DFT results

Li3TaNb2Co3Al3 (space group Imm2)
functional: r²SCAN
Debye characteristic temperature from elastic data: 548.9 K

WInO4 (space group C2/m)
functional: PET-OMat-S (machine-learned potential)
remark: doubtful: it relaxed to a cell whose proportions differ from the given one's by over 8%
Debye characteristic temperature from elastic data: 442.9 K

NiAsS (space group Pca21)
functional: GGA-PBEsol
Debye characteristic temperature from elastic data: 442.5 K

In3GaAl3N7 (space group Cm)
functional: PET-MAD-S 1.6 (machine-learned potential)
Debye characteristic temperature from elastic data: 567.3 K

Li2BaSiSSe3 (space group Cm)
functional: GGA-PBEsol
Debye characteristic temperature from elastic data: 260.2 K

IrCoGe2 (space group Fm-3m)
functional: GGA-PBEsol
Debye characteristic temperature from elastic data: 248.8 K

Mg2AgAuO4 (space group Cmmm)
functional: r²SCAN
Debye characteristic temperature from elastic data: 410.3 K

Zn4TeSSe2 (space group Pm)
functional: PET-OMat-S (machine-learned potential)
Debye characteristic temperature from elastic data: 260.2 K

Si2S3O (space group C2)
functional: HSE
Debye characteristic temperature from elastic data: 404.1 K

MgLa2Pt2Al3 (space group Cm)
functional: GGA-PBEsol
Debye characteristic temperature from elastic data: 245.4 K

Sr3Pd2Sn3 (space group C2/m)
functional: r²SCAN
Debye characteristic temperature from elastic data: 209.2 K

ScNbO4 (space group C2/c)
functional: GGA-PBEsol
Debye characteristic temperature from elastic data: 495.2 K

SrYCuSTe2 (space group Cmcm)
functional: PET-OMat-S+D3(BJ) (machine-learned potential)
Debye characteristic temperature from elastic data: 270.0 K

Zn3CuO4 (space group Pm-3m)
functional: SevenNet-l3i5 (machine-learned potential)
Debye characteristic temperature from elastic data: 442.7 K

Co4PdPt4Ni4 (space group I4/m)
functional: EAM (force field)
Debye characteristic temperature from elastic data: 287.1 K

MgCdSSe (space group Cm)
functional: PET-OMAD-S (machine-learned potential)
Debye characteristic temperature from elastic data: 217.7 K

FeSN (space group Pmn21)
functional: MACE-MPA-0 (machine-learned potential)
Debye characteristic temperature from elastic data: 566.6 K

MgTaZnSn (space group P-1)
functional: r²SCAN
Debye characteristic temperature from elastic data: 310.8 K

Sc2InSi2 (space group P4/mbm)
functional: GGA-PBEsol
Debye characteristic temperature from elastic data: 457.1 K

LiAg4Cu (space group Amm2)
functional: PET-MAD-S 1.6 (machine-learned potential)
Debye characteristic temperature from elastic data: 236.6 K

Pd2AlS3 (space group Cm)
functional: PET-MAD-S 1.6 (machine-learned potential)
Debye characteristic temperature from elastic data: 307.4 K

RuPdGa2 (space group P4/mmm)
functional: GGA-PBEsol
Debye characteristic temperature from elastic data: 361.3 K

Cd8SeTe7 (space group Pmm2)
functional: SevenNet-0 (machine-learned potential)
Debye characteristic temperature from elastic data: 138.9 K

Ga3Al2P3Sb2 (space group Imm2)
functional: SevenNet-0 (machine-learned potential)
Debye characteristic temperature from elastic data: 285.3 K